First-principles data

formula; theory; remark; static dielectric constant
a-(SnO₂)₀.₇₆₄(Al₂O₃)₀.₁₂₄(ZnO)₀.₁₁₂; r²SCAN; a learned potential made the glass; 13.3
amorphous Al23Ge17Te60 oxide; r²SCAN; a learned potential made the glass; 14.1
a-Si₀.₅₁Al₀.₂₇B₀.₁₁La₀.₁₁O₀.₈₅₉N₀.₅₉₇; r²SCAN; a learned potential made the glass; 9.03
a-Ge₃₀Si₃₈Se₃₂; r²SCAN; a learned potential made the glass; 14.1
amorphous Al64Mg36 oxide; r²SCAN; a learned potential made the glass; 8.87
a-Si₀.₄₅Hf₀.₃Al₀.₂₅O₁.₁₈₄N₀.₄₆₁; r²SCAN; a learned potential made the glass; 10.1
a-(Ta₂O₅)₀.₅₈(Al₂O₃)₀.₂₆(Y₂O₃)₀.₁₆; r²SCAN; a learned potential made the glass; 14.2
a-(Ta₂O₅)₀.₅₁₉(Nb₂O₅)₀.₃₆₈(ZrO₂)₀.₁₁₃; r²SCAN; a learned potential made the glass; 21.0
amorphous Sn67In19Al8Zn6 oxide; r²SCAN; a learned potential made the glass; 14.7
amorphous Si37Y34Hf29 oxide; r²SCAN; a learned potential made the glass; 13.0
a-(Ta₂O₅)₀.₄₇₁(MgO)₀.₅₂₉; r²SCAN; a learned potential made the glass; 16.1
a-(ZrO₂)₀.₄₆(SiO₂)₀.₃₄(HfO₂)₀.₂; r²SCAN; a learned potential made the glass; 13.8
a-(ZrO₂)₀.₈₃₇(La₂O₃)₀.₁₀₅(Sc₂O₃)₀.₀₅₈; r²SCAN; a learned potential made the glass; 24.0
a-(Al₂O₃)₀.₂₂₇(HfO₂)₀.₄₂₉(ZrO₂)₀.₃₄₄; r²SCAN; a learned potential made the glass; 16.1
a-Si₀.₇₁B₀.₂₄Y₀.₀₅O₀.₅₂₂N₀.₈₈₉; r²SCAN; a learned potential made the glass; 6.51
a-(In₂O₃)₀.₃₉₉(ZnO)₀.₆₀₁; r²SCAN; a learned potential made the glass; 14.5